Computed values

In substituting for Al near the a-Al₂O₃/a-InGaZnO₄ interface, interface 1, depth 0.2 Å into a-InGaZnO₄, 5 oxygen neighbors by TASK (remark: one site in one model; the same calculation in HSE06 missed its lab check) → +2/0 CTL referenced to the VBM of amorphous InGaZnO₄ 0.07 eV
V_O defect in the interface region of a-SiO₂ on a-InGaZnO₄, interface 2, depth 1.5 Å into a-SiO₂, 2 silicon neighbors by r²SCAN (remark: one site in one model; one charge is only metastable; includes a wider rearrangement of the stack; the carrier is trapped on other atoms nearby; a lower state of another sort isn't counted; not converged with the cell's size; the same calculation in HSE06 missed its lab check) → +2/0 CTL referenced to the VBM of amorphous InGaZnO₄ 2.93 eV, +1/0 CTL referenced to the VBM of amorphous InGaZnO₄ 2.01 eV